1. hexagonal RbZnF3 (P63/mmc), electrons: HSE06 + SOC maximum S²σ/τ at 300 K 2.7 ×10¹⁰ W/(m K² s), maximum S²σ/τ at 600 K 8.4 ×10¹⁰ W/(m K² s), maximum S²σ/τ at 900 K 15 ×10¹⁰ W/(m K² s)